Simulation summary

## ordered Mg$_{0.5}$Zn$_{0.5}$Hf$_2$ (space group P4/mmm, no. 123)
vdW-DF-cx results
remark: doubtful: it includes the strain energy of another functional's geometry
enthalpy of formation: -0.1 eV/atom

## I$_{12}$NiSc$_7$ (space group R-3, no. 148), neutral I monovacancy (site 1 of 2), 40-atom supercell
HISS results
remark: doubtful
calculated width of the largest electronic gap close to E$_F$: 0.924 eV
calculated ε(lowest unoccupied) − ε(highest occupied): 0.924 eV

## ordered Mg$_{0.2}$Cd$_{0.2}$Zn$_{0.6}$Te, slab cut parallel to the (010) plane, ~9 Å thick, indexed on the ordered crystal's axes, outermost Te replaced by Se
HISS results
CBM depth below vacuum: 3.4 eV

## TiAg2 (space group P6/mmm), In substituting for Ag, 1 in 18
HSE06 results
remark: doubtful: the cells may differ in a second way, such as a distortion that only some of them made, so their differences needn't come from the stated change
DOS within ~0.4 eV of E$_F$: 0.511 states/eV per atom

## Cs$_2$SbTl(010) surface (space group Imm2, no. 44), 9.4 Å thick film
HSE06 results
mean nearest-neighbour distance: 3.405 Å
film thickness (nucleus to nucleus): 8.017 Å
minimum interatomic distance: 2.967 Å

## In$_3$IrLa$_3$Sn$_2$ (space group P31m, no. 157), neutral La monovacancy, 27-atom supercell
HISS results
DOS within ~0.4 eV of E$_F$: 0.252 states/eV per atom

## CoNb$_3$Ru$_5$Ta (space group Cm, no. 8)
PBEsol results
mean atomic volume: 15 Å3/atom

## Al$_3$CuPd$_4$(110) surface (space group P4/mmm, no. 123), 8.6 Å thick film
r²SCAN+SOC results
WF: 4.7 eV

## TiMo3 (space group P21/m)
vdW-DF2 results
DOS within ~0.2 eV of E$_F$: 0.642 states/eV per atom

## InTe-II
LDA results
DOS within ~0.4 eV of E$_F$: 0.450 states/eV per atom

## BaLaTe$_2$ (space group P4/mmm, no. 123)
LDA results
DOS within ~0.4 eV of E$_F$: 0.639 states/eV per atom

## MgZr2Ir3 (space group P4/mmm), Ni substituting for Ir (next to 6 Ir, 4 Mg and 4 Zr), 1 in 12
r2SCAN results
energy of substitution: 1.1 eV

## O$_7$Sr$_2$Ta$_2$ (space group Cmcm, no. 63), Y replacing Sr (12-fold site), site fraction 1/8
r2SCAN results
energy of substitution: 0.8 eV

## ordered Sr$_{0.5}$Ca$_{0.5}$AgAs(11-20) surface (space group P-3m1, no. 164), 8.9 Å thick film
PET-OMAD-S (machine-learned potential) results
surface energy: 0.8 J m⁻²

## Mo$_2$Nb$_2$V$_3$(0001) surface (space group R-3m, no. 166), 18.7 Å thick film
r2SCAN results
DOS within ~0.2 eV of E$_F$: 1.156 states/eV per atom

## Ni6Zn2N (space group P4/mmm), Hg substituting for Zn, 1 in 8
r²SCAN+SOC results
DOS within ~0.4 eV of E$_F$: 0.741 states/eV per atom

## CuHfInNi (space group P-3m1, no. 164), neutral Ni-on-Cu antisite, 32-atom supercell
r2SCAN results
average outward relaxation of the first-neighbor shell around the defect: -0.025 Å
max. displacement of host atoms: 0.099 Å

## AuCrTe$_2$ (space group R-3m, no. 166)
optPBE-vdW results
DOS within ~0.2 eV of E$_F$: 0.199 states/eV per atom
Fermi-surface average of v$_F$: 3.127 10⁵ m/s
spin polarization near E$_F$: 17.74 %
largest on-site spin moment: 2.915 μB

## Ir$_5$MoTi$_4$ (space group P4/mmm, no. 123)
r2SCAN results
lattice constant a: 2.883 Å
c-axis length: 17.85 Å
theoretical density: 13.97 g/cc
mean nearest-neighbour distance: 2.696 Å
minimum interatomic distance: 2.686 Å

## Br$_6$Cs$_2$Ta (space group P-3m1, no. 164)
PBEsol results
enthalpy of formation: -1.5 eV/atom

## AgAu$_4$Sn, slab cut parallel to the (010) plane, ~13 Å thick, indexed on the ordered crystal's axes, outermost Au replaced by In
TASK results
DOS within ~0.2 eV of E$_F$: 0.284 states/eV per atom

## Y5Zr3N8 (space group R-3m)
r²SCAN+D3(BJ)+SOC results
DOS within ~0.4 eV of E$_F$: 0.206 states/eV per atom

## Ga8PAs7 (space group Cmm2), neutral As-on-Ga antisite (site 4 of 4), 32-atom cell
HSE06 results
calculated width of the largest electronic gap close to E$_F$: 0.787 eV
calculated ε(lowest unoccupied) − ε(highest occupied): 0.787 eV

## IrTa(100) surface (space group I4$_1$/amd, no. 141), 9.7 Å thick film
r2SCAN results
DOS within ~0.2 eV of E$_F$: 0.723 states/eV per atom

## Mo$_3$S$_5$Te (space group Cm, no. 8), ultrathin sheet, 1-layer
rVV10 results
enthalpy of formation: -0.7 eV/atom

## InGa3Al2P6 (space group C2), (100) surface, 17.6 Å film
PBEsol results
E$_{vac}$ − E$_{VBM}$: 5.4 eV

## Sc$_4$Sn$_3$ (space group I-43d, no. 220), neutral Sc monovacancy, 28-atom supercell
r2SCAN results
average outward relaxation of the first-neighbor shell around the defect: -0.051 Å
max. displacement of host atoms: 0.215 Å

## Mg$_3$OSc$_6$ (space group R-3m, no. 166), neutral Sc monovacancy (site 2 of 2), 40-atom supercell
r2SCAN results
average outward relaxation of the first-neighbor shell around the defect: 0.097 Å
max. displacement of host atoms: 0.260 Å

## Ba2IrO6 (space group Fm-3m), neutral Ba interstitial, 72-atom cell, from the pure elements
PBEsol results
ΔE$_f$: -4.5 eV

## Ge$_2$Na$_2$Se$_6$Zn (space group Fmmm, no. 69), P replacing Se (2-fold site), site fraction 1/24
PBEsol results
remark: doubtful: the moment doesn't fit the electron count, so bands are partly filled on this k-mesh
total spin moment per cell: 0.899 μB
largest on-site spin moment: 0.324 μB

## Ga$_2$InNi$_2$ (space group P-3m1, no. 164)
r²SCAN+rVV10 results
enthalpy of formation: -0.3 eV/atom

## Al$_6$As$_6$GaP (space group R3m, no. 160), neutral Al monovacancy (site 3 of 6), 42-site supercell, all Δμ = 0 relative to the elemental phases
r2SCAN results
ΔE$_f$: 4.6 eV